Relaxed structures from a DFT study of HBr adsorbed on hydroxylated α-Al2O3(0001), with 5.1 terminal OH and 5.1 bridging OH per nm²

They can include metastable forms and reference structures, such as a clean host or a free molecule. Learned potentials proposed many of the starting structures, and made any amorphous part.

A slab (Al56BrH29O98), relaxed in r2SCAN+rVV10 with the first 56 atoms held:
184
Lattice="12.5758 0 0 -6.2879 10.891 0 0 0 29" pbc="T T F"
H 12.078 0.426 5.001
H 7.579 1.984 5.002
H 3.086 3.545 5.004
H -1.402 5.098 5.001
H 6.686 6.653 5.001
H 2.189 8.203 5
H -2.3 9.76 5
O 7.993 1.371 5.608
O 3.509 2.935 5.607
O -0.982 4.489 5.608
O 7.103 6.043 5.608
O 2.608 7.595 5.608
O -1.886 9.149 5.608
O 6.199 10.703 5.608
H 1.772 1.181 7.071
H 9.855 2.739 7.071
H 5.361 4.297 7.069
H 0.868 5.855 7.068
H -3.622 7.409 7.069
H 4.464 8.963 7.069
H -0.028 10.52 7.068
Al 7.934 1.521 7.303
Al 3.443 3.078 7.303
Al -1.048 4.633 7.303
Al 7.036 6.189 7.303
Al 2.545 7.744 7.303
Al -1.947 9.3 7.302
Al 6.138 10.855 7.303
O 1.209 1.086 7.858
O 9.293 2.642 7.858
O 4.803 4.198 7.859
O 0.311 5.755 7.858
O -4.18 7.31 7.858
O 3.904 8.866 7.857
O -0.588 10.422 7.856
O 10.981 0.625 8.012
O 3.784 1.529 8.037
O 6.489 2.181 8.012
O -0.707 3.085 8.038
O 1.997 3.737 8.011
O 7.378 4.64 8.038
O -2.493 5.293 8.012
O 2.887 6.196 8.038
O 5.591 6.848 8.012
O -1.605 7.752 8.038
O 1.1 8.405 8.012
O 6.479 9.307 8.038
O -3.392 9.96 8.012
O 1.988 10.864 8.038
Al 5.336 1.127 8.858
Al 0.845 2.683 8.858
Al 8.929 4.239 8.858
Al 4.438 5.795 8.858
Al -0.054 7.351 8.858
Al -4.545 8.906 8.858
Al 3.539 10.462 8.858
Al 2.732 0.52 9.203
Al 10.817 2.076 9.203
Al 6.325 3.632 9.202
Al 1.834 5.189 9.203
Al -2.657 6.744 9.202
Al 5.427 8.3 9.204
Al 0.936 9.855 9.203
O 4.304 0.079 10.097
O 6.745 0.548 10.127
O 9.608 0.963 10.14
O -0.187 1.635 10.098
O 2.254 2.104 10.128
O 5.115 2.52 10.139
O 7.897 3.191 10.096
O 10.339 3.66 10.126
O 0.624 4.076 10.14
O 3.405 4.748 10.099
O 5.847 5.216 10.128
O 8.709 5.632 10.139
O -1.084 6.303 10.097
O 1.357 6.772 10.131
O 4.217 7.187 10.143
O 6.999 7.858 10.098
O -3.135 8.327 10.128
O -0.273 8.744 10.141
O 2.508 9.414 10.1
O 4.949 9.882 10.13
O -4.765 10.299 10.14
Al 12.561 0.004 10.956
Al 8.069 1.561 10.951
Al 3.577 3.117 10.954
Al -0.914 4.673 10.953
Al 7.171 6.227 10.954
Al 2.68 7.784 10.96
Al -1.812 9.339 10.954
Al 5.404 1.03 11.46
Al 0.914 2.587 11.462
Al 8.999 4.143 11.459
Al 4.506 5.699 11.463
Al 0.017 7.255 11.462
Al -4.476 8.81 11.462
Al 3.609 10.365 11.463
O 8.356 0.069 12.274
O 11.222 0.488 12.288
O 1.086 0.956 12.32
O 3.866 1.626 12.275
O 6.728 2.043 12.285
O 9.17 2.513 12.314
O -0.625 3.182 12.275
O 2.237 3.6 12.289
O 4.679 4.068 12.318
O 7.46 4.739 12.271
O -2.254 5.155 12.284
O 0.19 5.625 12.32
O 2.969 6.295 12.285
O 5.83 6.712 12.29
O 8.274 7.179 12.319
O -1.522 7.851 12.275
O 1.34 8.267 12.294
O 3.781 8.734 12.326
O 6.562 9.405 12.278
O -3.152 9.823 12.288
O -0.711 10.292 12.319
Al 2.657 0.514 13.219
Al 10.741 2.072 13.217
Al 6.252 3.625 13.215
Al 1.758 5.183 13.225
Al -2.729 6.736 13.221
Al 5.354 8.293 13.224
Al 0.86 9.851 13.218
Al 8.137 1.466 13.547
Al 3.645 3.02 13.551
Al -0.845 4.576 13.55
Al 7.243 6.132 13.55
Al 2.75 7.69 13.564
Al -1.743 9.245 13.553
Al -6.234 10.8 13.555
O 6.985 0.413 14.405
O 9.686 1.063 14.366
O 2.492 1.968 14.404
O 5.195 2.615 14.376
O -1.998 3.525 14.404
O 0.703 4.17 14.378
O 6.092 5.076 14.398
O 8.789 5.724 14.379
O 1.594 6.641 14.419
O 4.3 7.278 14.394
O -2.895 8.192 14.405
O -0.191 8.841 14.379
O 5.187 9.747 14.406
O -4.684 10.393 14.38
O -1.218 6.171 14.546
O -0.312 1.5 14.571
O 7.77 3.058 14.554
O 3.278 4.613 14.566
O 6.875 7.726 14.563
O 2.393 9.285 14.58
O -2.109 10.839 14.564
Al 5.539 1.07 15.114
Al 1.047 2.625 15.118
Al 9.13 4.177 15.115
Al 4.648 5.723 15.11
Al 0.136 7.29 15.117
Al -4.34 8.847 15.118
Al 3.749 10.42 15.12
H 11.716 1.388 15.367
H 7.223 2.953 15.35
H 2.73 4.501 15.361
H -1.751 6.065 15.352
H 6.322 7.623 15.355
H 1.829 9.181 15.364
H -2.665 10.736 15.354
O 5.478 1.226 16.809
O 1.004 2.788 16.811
O 9.042 4.3 16.81
O 4.635 5.803 16.816
O -0.031 7.386 16.808
O -4.397 8.992 16.813
O 3.744 10.664 16.805
H 5.885 0.614 17.419
H 1.409 2.172 17.421
H 9.477 3.696 17.41
H 5.103 5.17 17.36
H 0.497 6.862 17.411
H -3.974 8.38 17.413
H 4.069 10.002 17.417
Br 3.045 7.649 18.372
H 2.191 8.596 19.013

A slab (Al56BrH29O98), relaxed in r2SCAN+rVV10 with the first 56 atoms held:
184
Lattice="12.5758 0 0 -6.2879 10.891 0 0 0 29" pbc="T T F"
H 12.078 0.426 5.001
H 7.579 1.984 5.002
H 3.086 3.545 5.004
H -1.402 5.098 5.001
H 6.686 6.653 5.001
H 2.189 8.203 5
H -2.3 9.76 5
O 7.993 1.371 5.608
O 3.509 2.935 5.607
O -0.982 4.489 5.608
O 7.103 6.043 5.608
O 2.608 7.595 5.608
O -1.886 9.149 5.608
O 6.199 10.703 5.608
H 1.772 1.181 7.071
H 9.855 2.739 7.071
H 5.361 4.297 7.069
H 0.868 5.855 7.068
H -3.622 7.409 7.069
H 4.464 8.963 7.069
H -0.028 10.52 7.068
Al 7.934 1.521 7.303
Al 3.443 3.078 7.303
Al -1.048 4.633 7.303
Al 7.036 6.189 7.303
Al 2.545 7.744 7.303
Al -1.947 9.3 7.302
Al 6.138 10.855 7.303
O 1.209 1.086 7.858
O 9.293 2.642 7.858
O 4.803 4.198 7.859
O 0.311 5.755 7.858
O -4.18 7.31 7.858
O 3.904 8.866 7.857
O -0.588 10.422 7.856
O 10.981 0.625 8.012
O 3.784 1.529 8.037
O 6.489 2.181 8.012
O -0.707 3.085 8.038
O 1.997 3.737 8.011
O 7.378 4.64 8.038
O -2.493 5.293 8.012
O 2.887 6.196 8.038
O 5.591 6.848 8.012
O -1.605 7.752 8.038
O 1.1 8.405 8.012
O 6.479 9.307 8.038
O -3.392 9.96 8.012
O 1.988 10.864 8.038
Al 5.336 1.127 8.858
Al 0.845 2.683 8.858
Al 8.929 4.239 8.858
Al 4.438 5.795 8.858
Al -0.054 7.351 8.858
Al -4.545 8.906 8.858
Al 3.539 10.462 8.858
Al 2.731 0.521 9.203
Al 10.819 2.076 9.205
Al 6.325 3.632 9.202
Al 1.834 5.187 9.201
Al -2.659 6.744 9.201
Al 5.428 8.301 9.204
Al 0.935 9.856 9.201
O 4.306 0.078 10.094
O 6.749 0.547 10.13
O 9.61 0.962 10.146
O -0.189 1.632 10.1
O 2.253 2.104 10.127
O 5.118 2.52 10.138
O 7.898 3.189 10.1
O 10.335 3.659 10.126
O 0.625 4.076 10.136
O 3.407 4.746 10.096
O 5.847 5.216 10.127
O 8.707 5.631 10.138
O -1.087 6.304 10.093
O 1.356 6.773 10.123
O 4.217 7.191 10.14
O 6.997 7.86 10.1
O -3.138 8.326 10.126
O -0.274 8.744 10.139
O 2.509 9.416 10.098
O 4.952 9.887 10.138
O -4.766 10.297 10.142
Al -0.913 4.672 10.947
Al 2.677 7.783 10.946
Al 12.566 0.006 10.968
Al 8.072 1.561 10.956
Al 3.578 3.114 10.957
Al 7.171 6.227 10.954
Al -1.816 9.338 10.95
Al 5.406 1.033 11.457
Al 0.913 2.591 11.465
Al 8.999 4.138 11.464
Al 4.506 5.694 11.462
Al 0.012 7.252 11.457
Al -4.481 8.81 11.463
Al 3.615 10.37 11.462
O 8.365 0.068 12.288
O 11.217 0.49 12.324
O 1.085 0.951 12.311
O 3.872 1.628 12.264
O 6.733 2.04 12.29
O 9.174 2.504 12.33
O -0.636 3.182 12.26
O 2.241 3.603 12.288
O 4.681 4.065 12.317
O 7.458 4.734 12.275
O -2.259 5.161 12.281
O 0.183 5.628 12.306
O 2.966 6.287 12.273
O 5.828 6.709 12.284
O 8.268 7.179 12.318
O -1.525 7.85 12.274
O 1.341 8.269 12.279
O 3.784 8.745 12.331
O 6.56 9.41 12.291
O -3.151 9.82 12.282
O -0.713 10.293 12.315
Al 2.663 0.513 13.202
Al 10.755 2.082 13.245
Al 6.248 3.626 13.22
Al 1.751 5.175 13.234
Al -2.74 6.739 13.218
Al 5.361 8.286 13.224
Al 0.85 9.85 13.199
Al -0.863 4.584 13.533
Al 2.741 7.673 13.534
Al 8.13 1.474 13.556
Al 3.653 3.025 13.56
Al 7.233 6.124 13.552
Al -1.747 9.24 13.552
Al -6.216 10.827 13.583
O 0.671 4.176 14.332
O 6.991 0.404 14.413
O 9.677 1.061 14.421
O 2.495 1.943 14.367
O 5.206 2.601 14.374
O -2.012 3.532 14.388
O 6.07 5.076 14.399
O 8.783 5.726 14.377
O 1.589 6.636 14.393
O 4.283 7.285 14.367
O -2.898 8.189 14.406
O -0.19 8.835 14.371
O 5.208 9.752 14.437
O -4.669 10.38 14.381
O -0.257 1.537 14.606
O 7.772 3.062 14.571
O 3.283 4.575 14.631
O -1.219 6.171 14.568
O 6.861 7.712 14.56
O 2.37 9.267 14.568
O -2.104 10.83 14.555
Al 3.724 10.377 15.019
Al 5.536 1.058 15.117
Al 1.114 2.693 15.126
Al 9.135 4.185 15.13
Al 4.62 5.737 15.12
Al 0.146 7.284 15.11
Al -4.35 8.83 15.119
H 1.762 9.175 15.321
H -2.686 10.745 15.328
H 7.208 2.964 15.357
H -1.78 6.059 15.354
H 6.346 7.557 15.372
H -0.766 1.467 15.468
H 2.788 4.302 15.464
O 1.756 3.387 16.582
O 5.449 1.213 16.81
O 9.114 4.335 16.823
O 4.74 6.09 16.789
O 0.155 7.484 16.803
O -4.454 8.934 16.813
O 3.62 10.216 16.834
H 3.967 9.407 17.235
H 10.404 0.155 17.277
H 2.181 2.865 17.264
H 5.777 0.576 17.441
H 9.628 3.716 17.352
H 5.142 5.505 17.43
H 0.514 6.824 17.396
H -4.048 8.317 17.421
Br 11.415 1.739 17.573

A slab (Al56BrH29O98), relaxed in r2SCAN+rVV10 with the first 56 atoms held:
184
Lattice="12.5758 0 0 -6.2879 10.891 0 0 0 29" pbc="T T F"
H 12.078 0.426 5.001
H 7.579 1.984 5.002
H 3.086 3.545 5.004
H -1.402 5.098 5.001
H 6.686 6.653 5.001
H 2.189 8.203 5
H -2.3 9.76 5
O 7.993 1.371 5.608
O 3.509 2.935 5.607
O -0.982 4.489 5.608
O 7.103 6.043 5.608
O 2.608 7.595 5.608
O -1.886 9.149 5.608
O 6.199 10.703 5.608
H 1.772 1.181 7.071
H 9.855 2.739 7.071
H 5.361 4.297 7.069
H 0.868 5.855 7.068
H -3.622 7.409 7.069
H 4.464 8.963 7.069
H -0.028 10.52 7.068
Al 7.934 1.521 7.303
Al 3.443 3.078 7.303
Al -1.048 4.633 7.303
Al 7.036 6.189 7.303
Al 2.545 7.744 7.303
Al -1.947 9.3 7.302
Al 6.138 10.855 7.303
O 1.209 1.086 7.858
O 9.293 2.642 7.858
O 4.803 4.198 7.859
O 0.311 5.755 7.858
O -4.18 7.31 7.858
O 3.904 8.866 7.857
O -0.588 10.422 7.856
O 10.981 0.625 8.012
O 3.784 1.529 8.037
O 6.489 2.181 8.012
O -0.707 3.085 8.038
O 1.997 3.737 8.011
O 7.378 4.64 8.038
O -2.493 5.293 8.012
O 2.887 6.196 8.038
O 5.591 6.848 8.012
O -1.605 7.752 8.038
O 1.1 8.405 8.012
O 6.479 9.307 8.038
O -3.392 9.96 8.012
O 1.988 10.864 8.038
Al 5.336 1.127 8.858
Al 0.845 2.683 8.858
Al 8.929 4.239 8.858
Al 4.438 5.795 8.858
Al -0.054 7.351 8.858
Al -4.545 8.906 8.858
Al 3.539 10.462 8.858
Al 2.733 0.52 9.205
Al 10.818 2.076 9.205
Al 6.325 3.632 9.203
Al 1.833 5.188 9.203
Al -2.656 6.746 9.203
Al 5.426 8.301 9.201
Al 0.935 9.857 9.204
O 4.307 0.08 10.097
O 6.747 0.551 10.13
O 9.608 0.967 10.142
O -0.185 1.634 10.103
O 2.254 2.103 10.13
O 5.117 2.521 10.142
O 7.899 3.192 10.1
O 10.341 3.66 10.132
O 0.625 4.074 10.142
O 3.405 4.747 10.098
O 5.847 5.217 10.126
O 8.711 5.632 10.139
O -1.085 6.303 10.1
O 1.357 6.771 10.13
O 4.217 7.188 10.141
O 6.999 7.86 10.091
O -3.133 8.329 10.128
O -0.273 8.743 10.141
O 2.507 9.416 10.099
O 4.946 9.885 10.126
O -4.763 10.3 10.142
Al 7.173 6.233 10.942
Al 12.56 0 10.96
Al 8.071 1.561 10.956
Al 3.577 3.115 10.954
Al -0.911 4.672 10.955
Al 2.679 7.786 10.955
Al -1.809 9.342 10.958
Al 5.406 1.033 11.465
Al 0.916 2.576 11.469
Al 9 4.146 11.462
Al 4.505 5.701 11.458
Al 0.018 7.254 11.463
Al -4.473 8.82 11.465
Al 3.612 10.368 11.463
O 8.364 0.077 12.275
O 11.221 0.488 12.293
O 1.092 0.947 12.333
O 3.867 1.623 12.279
O 6.735 2.053 12.294
O 9.174 2.521 12.334
O -0.623 3.178 12.287
O 2.237 3.596 12.291
O 4.675 4.074 12.315
O 7.458 4.741 12.272
O -2.251 5.155 12.292
O 0.192 5.622 12.322
O 2.97 6.294 12.28
O 5.83 6.716 12.283
O 8.276 7.189 12.306
O -1.516 7.853 12.283
O 1.342 8.267 12.29
O 3.781 8.736 12.322
O 6.55 9.407 12.259
O -3.14 9.821 12.29
O -0.702 10.291 12.316
Al 10.749 2.063 13.227
Al 6.242 3.639 13.208
Al 1.762 5.18 13.222
Al -2.729 6.754 13.212
Al 5.357 8.302 13.219
Al 0.866 9.853 13.213
Al 2.663 0.491 13.251
Al 3.642 3.01 13.549
Al 7.229 6.158 13.527
Al 8.142 1.471 13.558
Al -0.84 4.575 13.555
Al 2.751 7.689 13.555
Al -1.734 9.259 13.565
Al -6.219 10.781 13.562
O 8.776 5.747 14.342
O 6.99 0.411 14.395
O 9.69 1.063 14.386
O 2.493 1.957 14.41
O 5.201 2.629 14.365
O -1.996 3.528 14.428
O 0.708 4.167 14.384
O 6.096 5.094 14.403
O 1.6 6.635 14.411
O 4.303 7.28 14.383
O -2.875 8.199 14.425
O -0.181 8.839 14.384
O 5.18 9.75 14.409
O -4.685 10.313 14.363
O 6.869 7.766 14.542
O -0.302 1.491 14.577
O 7.791 3.054 14.624
O 3.281 4.607 14.564
O -1.209 6.163 14.563
O 2.386 9.283 14.567
O -2.086 10.85 14.575
Al 5.554 1.089 15.111
Al 1.054 2.621 15.126
Al 9.129 4.213 15.079
Al 4.639 5.729 15.113
Al 0.149 7.288 15.114
Al 3.739 10.408 15.12
H 6.292 7.599 15.304
Al -4.285 8.809 15.251
H 1.808 9.192 15.342
H 11.729 1.373 15.373
H 7.204 2.928 15.39
H 2.726 4.503 15.356
H -1.732 6.037 15.372
H -2.617 10.703 15.401
H 8.499 6.453 16.59
O 9.119 4.734 16.728
O 8.21 7.396 16.679
O 5.688 1.407 16.782
O 1.018 2.785 16.822
O 4.582 5.874 16.811
O 0.059 7.39 16.814
O 3.693 10.571 16.816
Br -3.74 10.183 17.231
H 6.004 0.767 17.419
H 1.438 2.127 17.379
H 4.929 5.212 17.407
H 0.531 6.796 17.397
H 4.074 9.944 17.429
H 9.418 4.243 17.493
H -4.003 7.743 17.505
